DFT results

AlIn2GaSe4 (aluminum indium gallium selenide), two-dimensional (2D) nanosheet by HSE06 (remark: doubtful: it includes the strain energy of another functional's geometry) -> energy of mixing from In3GaSe4 and Al3GaSe4 as such sheets -4.367 meV/atom